Computed values

Within DFT (r2SCAN), Cd$_{3}$In$_{2}$Si$_{2}$P$_{4}$S$_{4}$ (P$\bar{4}$) is found to have a density of 4.12 g/cm³, a decomposition energy ΔE$_{d}$ (compound minus competing phases) of 21 meV per atom and an energy of cohesion of 3.38 eV per atom. Within DFT (r2SCAN), a (111) slab of CaMnB$_{4}$ (Pbam) is found to have an E$_{surf}$ of 2.1 J/m².